vacant Ti site in amorphous Ti$_{42}$C$_{17}$N$_{41}$, average over sites | PBEsol on r²SCAN geometries (remark: not checked against measurements; a learned potential made the glass; sites were chosen for an easy hop of the host's atom) | barrier for a neighbouring Ti atom to hop in 1.38 eV